amorphous HfO2 surface at a coverage of 6.7 OH per nm², surface O atom (bonded to 2 Hf, and to N of the adsorbate; 2.2 Å below the adsorbate-free surface's top heavy atom) beside intact adsorbed NH, coverage 0.84 × 10¹⁴ cm⁻² by r²SCAN on r²SCAN+rVV10 geometries (remark: one small patch, and a learned potential made the glass; a bond of the surface opens) -> Bader charge of O (ground state) -0.88 e, Bader charge of O (with the core hole, counting its charge) -0.53 e
cubic Sc2O3 (Ia-3), Mg on Sc's site next to a vacancy of O, charge +1, on the Sc site with 6 O at 2.08 to 2.16 Å by r²SCAN -> Bader charge of O (one atom 4.5 Å from the defect's centre) -1.36 e, Bader charge of Sc (one atom 4.5 Å from the defect's centre) 2.07 e, Bader charge of O (one atom 4.7 Å from the defect's centre) -1.35 e, Bader charge of Sc (one atom 5.1 Å from the defect's centre) 2.08 e, Bader charge of O (one atom 5.1 Å from the defect's centre) -1.35 e
hexagonal La2O3 (P-3m1), substitutional bismuth on the lanthanum site (Bi_La), net charge -2 e by r²SCAN (remark: metastable, as the same atoms form a lower defect) -> Bader charge of O (mean over 2 atoms 2.3 Å from the defect's centre) -1.34 e, Bader charge of O (mean over 2 atoms 2.5 Å from the defect's centre) -1.38 e, Bader charge of La (mean over 2 atoms 3.3 Å from the defect's centre) 2.02 e, Bader charge of O (one atom 3.4 Å from the defect's centre) -1.34 e, Bader charge of La (mean over 2 atoms 3.4 Å from the defect's centre) 2.06 e, Bader charge of O (mean over 2 atoms 3.7 Å from the defect's centre) -1.42 e
monoclinic ZrO2, substitutional lanthanum on the zirconium site paired with substitutional niobium on the zirconium site (La_Zr–Nb_Zr), charge 0, atom: O with 1 Nb at 1.88 Å, 1 Zr at 2.20 Å and 1 La at 2.32 Å, 1.9 Å from the defect by r²SCAN -> Bader charge of O (ground state) -1.19 e, change in the Bader charge of O (from the perfect crystal) 0.11 e
rutile (TiO2), substitutional aluminum on the titanium site paired with the hydrogen interstitial (Al_Ti–H_i), net charge 0 e by r²SCAN -> Bader charge of O (one atom 1.0 Å from the defect's centre) -1.39 e, Bader charge of O (one atom 1.7 Å from the defect's centre) -1.26 e, Bader charge of O (one atom 2.1 Å from the defect's centre) -1.28 e, Bader charge of O (one atom 2.3 Å from the defect's centre) -1.27 e, Bader charge of Ti (one atom 2.5 Å from the defect's centre) 2.33 e, Bader charge of O (one atom 2.7 Å from the defect's centre, the lower in value of 2 sorts there) -1.26 e
alpha-Al2O3 (R-3c), substitutional zirconium on the aluminum site paired with substitutional zirconium on the aluminum site (Zr_Al–Zr_Al), net charge 0 e by r²SCAN (remark: the ground state's spin is unsure) -> Bader charge of O (mean over 3 atoms 1.7 Å from the defect's centre) -1.54 e, Bader charge of O (mean over 6 atoms 2.9 Å from the defect's centre) -1.60 e, Bader charge of Al (mean over 5 atoms 3.0 Å from the defect's centre) 2.51 e, Bader charge of O (mean over 2 atoms 4.6 Å from the defect's centre) -1.68 e
c-In2O3, substitutional gallium on the indium site paired with substitutional titanium on the indium site (Ga_In–Ti_In), q = +1, 6-fold coordinated In site, host In–O bond lengths 2.13–2.23 Å by r²SCAN -> Bader charge of O (one atom 1.1 Å from the defect's centre) -1.22 e, Bader charge of O (one atom 2.5 Å from the defect's centre) -1.27 e, Bader charge of O (mean over 2 atoms 2.6 Å from the defect's centre) -1.29 e, Bader charge of O (mean over 2 atoms 2.7 Å from the defect's centre) -1.28 e, Bader charge of O (mean over 2 atoms 2.9 Å from the defect's centre) -1.29 e, Bader charge of In (mean over 2 atoms 3.2 Å from the defect's centre) 1.94 e
rhombohedral AlLaO3 (R-3c), aluminum vacancy paired with an oxygen vacancy (V_Al–V_O), net charge -3 e by r²SCAN (remark: the vacancy's electrons may be shared out unevenly) -> Bader charge of O (mean over 4 atoms 2.2 Å from the defect's centre) -1.46 e, Bader charge of La (one atom 2.6 Å from the defect's centre) 1.96 e, Bader charge of La (mean over 2 atoms 2.7 Å from the defect's centre) 2.00 e, Bader charge of La (one atom 2.8 Å from the defect's centre) 2.03 e, Bader charge of Al (one atom 2.8 Å from the defect's centre) 1.76 e, Bader charge of O (one atom 3.0 Å from the defect's centre) -1.45 e
fluorinated wurtzite ZnO(10-10) with 11.9 F per nm², surface O atom (bonded to 2 Zn, and to Al of the adsorbate; 1.6 Å below the adsorbate-free surface's top heavy atom) beside reacted AlCl3 (split into AlCl2 (on F and O) and Cl (on Zn)), coverage 0.75 × 10¹⁴ cm⁻² by r²SCAN on r²SCAN+rVV10 geometries (remark: the surface is metastable, as it has a lower form; other products may be lower) -> Bader charge of O (ground state) -1.41 e, Bader charge of O (with the core hole, counting its charge) -0.85 e
additional O atom in a-Ni50Ta50, in one simulation cell, at the energetically most favorable site, 2.05, 2.06, 2.06 and 2.07 Å from neighboring Ta atoms by r²SCAN (remark: a learned potential made the glass) -> Bader charge of O -1.33 e, rough partial volume of O 6.8 Å³, largest displacement of a host atom (one of Ta) 0.27 Å
clean (010) surface of β-Ga2O3, surface O atom (bonded to 2 Ga, and to C of the adsorbate; 0.9 Å above the adsorbate-free surface's top heavy atom) beside intact adsorbed acetic acid, coverage 0.73 × 10¹⁴ cm⁻² by r²SCAN on r²SCAN+rVV10 geometries (remark: the surface is metastable, as it has a lower form; at best metastable, as a reacted form is lower; a bond of the surface opens) -> Bader charge of O (ground state) -1.16 e, Bader charge of O (with the core hole, counting its charge) -0.71 e
amorphous SiO2 surface at a coverage of 4.1 OH per nm², O atom (bonded to H, and to Si of the surface; donating an H bond to O) of intact adsorbed OH, coverage 0.69 × 10¹⁴ cm⁻² by r²SCAN on r²SCAN+rVV10 geometries (remark: one small patch, and a learned potential made the glass; the surface is metastable, as it has a lower form; a bond of the surface opens) -> Bader charge of O (ground state) -1.51 e, Bader charge of O (with the core hole, counting its charge) -1.01 e, adsorbate's gain of Bader electrons with the core hole (which overstates the charge transfer) 0.21
alpha-quartz GeO2 (P3_121), germanium vacancy paired with an oxygen vacancy (V_Ge–V_O), net charge -2 e by r²SCAN -> Bader charge of O (one atom 6.8 Å from the defect's centre) -1.28 e
HfZrO4 (Pc), C on O's site next to Y on Zr's site, polar orthorhombic phase, Hf and Zr in alternate (001) planes, charge -1, on the O site with 2 Hf at 2.13 to 2.25 Å and 2 Zr at 2.13 to 2.26 Å, atom: O with 1 Hf at 2.05 Å, 1 Zr at 2.08 Å and 1 Y at 2.21 Å, 2.2 Å from the defect by r²SCAN -> Bader charge of O (ground state) -1.33 e, change in the Bader charge of O (from the perfect crystal) -0.01 e
tetragonal TiSrO3 (I4/mcm), substitutional sodium on the strontium site paired with the hydrogen interstitial (Na_Sr–H_i), charge 0, atom: O with 1 H at 0.97 Å, 2 Ti at 2.11 Å and 3 Sr at 2.75 to 3.08 Å, 1.0 Å from the defect by r²SCAN -> Bader charge of O (ground state) -1.33 e, change in the Bader charge of O (from the perfect crystal) -0.02 e
additional O atom in a-Ti47N33O20, in one simulation cell, at the energetically most favorable site, 1.88, 1.92, 2.02 and 2.09 Å from neighboring Ti atoms by r²SCAN (remark: a learned potential made the glass) -> Bader charge of O -1.27 e, rough partial volume of O 8.5 Å³, largest displacement of a host atom (one of N) 0.39 Å
bare RuAl(110), O atom (bonded to H and C, and to Ru of the surface) of intact adsorbed phenol, coverage 1.00 per nm² by r²SCAN on r²SCAN+rVV10 geometries -> Bader charge of O (ground state) -1.21 e, Bader charge of O (with the core hole, counting its charge) -0.84 e, adsorbate's gain of Bader electrons with the core hole (which overstates the charge transfer) 0.66
metal-insulator-metal stack (amorphous Al2O3, TaN(001) electrodes), O atom (bonded to 3 Al at 1.74 to 1.90 Å; 3.6 Å into the amorphous Al2O3 from the electrode's outer plane) in a stack by r²SCAN (remark: one small model of the interface; the stack has a lower, rebuilt form) -> Bader charge of O (ground state) -1.74 e, gain of electrons on the atom with a core hole (in the bands within about 1 eV of the Fermi level) 0.00
bare GaN(10-10) surface, O atom (in C3H7O; bonded to C, and to Ga of the surface) of reacted iPrOH (split into C3H7O (on Ga) and H (on N)), coverage 1.01 × 10¹⁴ cm⁻² by r²SCAN on r²SCAN+rVV10 geometries (remark: other products may be lower) -> Bader charge of O (ground state) -1.23 e, Bader charge of O (with the core hole, counting its charge) -0.71 e, adsorbate's gain of Bader electrons with the core hole (which overstates the charge transfer) 0.26
Cu2O (Pn-3m), substitutional magnesium on the copper site paired with substitutional magnesium on the copper site (Mg_Cu–Mg_Cu), net charge +2 e by r²SCAN -> Bader charge of O (one atom 3.7 Å from the defect's centre) -1.21 e, Bader charge of O (one atom 3.8 Å from the defect's centre) -1.22 e, Bader charge of Cu (mean over 2 atoms 4.4 Å from the defect's centre) 0.56 e, Bader charge of Cu (one atom 4.6 Å from the defect's centre) 0.56 e, Bader charge of Cu (one atom 4.7 Å from the defect's centre) 0.57 e, Bader charge of Cu (one atom 5.4 Å from the defect's centre) 0.57 e
bare InP(110) surface, O atom (in O3Ru; bonded to Ru, and to In of the surface) of reacted RuO4 (split into O3Ru (on In and P) and O (on In and P)), coverage 0.68 × 10¹⁴ cm⁻² by r²SCAN on r²SCAN+rVV10 geometries (remark: other products may be lower) -> Bader charge of O (ground state) -0.81 e
Mo(110) slab with a p(2×1) array of O adatoms in threefold-coordinated hollows (½ monolayer), O atom (in C4H9O; bonded to C, and to 2 Mo of the surface) of reacted Hf(OtBu)4 (split into C12H27HfO3 (on O) and C4H9O (on Mo)), coverage 0.55 × 10¹⁴ cm⁻² by r²SCAN on r²SCAN+rVV10 geometries (remark: other products may be lower) -> Bader charge of O (ground state) -1.12 e, Bader charge of O (with the core hole, counting its charge) -0.73 e, adsorbate's gain of Bader electrons with the core hole (which overstates the charge transfer) 0.51
Ge(100)-2×1 surface saturated with H–Ge–Ge–OH dimers, all oriented the same way within a row, surface O atom (bonded to Ge, and to Hf of the adsorbate; 0.1 Å above the adsorbate-free surface's top heavy atom) beside reacted Hf(NMe2)4 (turned into C8H26HfN4O (with H2O from the slab, on Ge and O)), coverage 0.78 × 10¹⁴ cm⁻² by r²SCAN on r²SCAN+rVV10 geometries (remark: other products may be lower) -> Bader charge of O (ground state) -1.27 e, Bader charge of O (with the core hole, counting its charge) -0.78 e
Si0.5Ge0.5(100) with all dimers as OH–Si–Ge–H, alternating in orientation along the row, O atom (in C5H2F6O2; bonded to C, and to Si of the surface; accepting an H bond from O) of reacted hexafluoroacetylacetone (enol) (inserted into a surface Ge-Si bond), coverage 0.82 × 10¹⁴ cm⁻² by r²SCAN on r²SCAN+rVV10 geometries (remark: one random arrangement of the alloy; other products may be lower) -> Bader charge of O (ground state) -1.40 e, Bader charge of O (with the core hole, counting its charge) -0.83 e, adsorbate's gain of Bader electrons with the core hole (which overstates the charge transfer) 0.32
adsorbate-free Ta (110) facet, O atom (in C4O4W; bonded to C) of the adsorbed product of the step W(CO)5* → W(CO)4* + CO* (earlier: W(CO)6 dissociates at its bond to CO), coverage 0.81 × 10¹⁴ cm⁻² by r²SCAN on r²SCAN+rVV10 geometries (remark: the product may have lower forms; a charge-transfer final state, so the main line may lie higher) -> Bader charge of O (with the core hole, counting its charge) -0.73 e, adsorbate's gain of Bader electrons with the core hole (which overstates the charge transfer) 0.92
Mo(110)/a-SiO2/Mo(110) stack with 1.8 extra O atoms per nm², O atom (bonded to 1 Si at 1.66 Å and 3 Mo at 2.20 to 2.33 Å; 3.7 Å from the defect's centre; 1.7 Å into the amorphous SiO2 from the electrode's outer plane) at interstitial C (0.3 Å outside the electrode's outer plane) in a stack by r²SCAN (remark: one small model of the interface; the stack has a lower, rebuilt form) -> Bader charge of O (ground state) -1.50 e, gain of electrons on the atom with a core hole (in the bands within about 1 eV of the Fermi level) -0.01
amorphous Ta2O5 between TiN(001) electrodes with 5.2 more O per nm², O atom (bonded to 1 H at 0.97 Å, 1 Ti at 2.06 Å and 1 Ta at 2.13 Å; bonded to the added H; 2.0 Å into the amorphous Ta2O5 from the electrode's outer plane) at interstitial H (2.4 Å into the amorphous Ta2O5 from the electrode's outer plane) in a stack by r²SCAN (remark: one small model of the interface) -> Bader charge of O (ground state) -1.25 e, gain of electrons on the atom with a core hole (in the bands within about 1 eV of the Fermi level) 0.00
additional O atom in a-Ru80P20, in one simulation cell, at the energetically most favorable site, 1.97, 2.01, 2.01 and 2.04 Å from neighboring Ru atoms by r²SCAN (remark: a learned potential made the glass) -> Bader charge of O -0.95 e, rough partial volume of O 8.1 Å³, largest displacement of a host atom (one of Ru) 0.81 Å
bare InAs(110), O atom (in OH; bonded to H, and to In of the surface) of the adsorbed product of the step H2O → OH* + H* (H2O dissociates at a bond to H), coverage 0.64 per nm² by r²SCAN on r²SCAN+rVV10 geometries (remark: the product may have lower forms) -> Bader charge of O (ground state) -1.25 e, Bader charge of O (with the core hole, counting its charge) -0.77 e, adsorbate's gain of Bader electrons with the core hole (which overstates the charge transfer) 0.34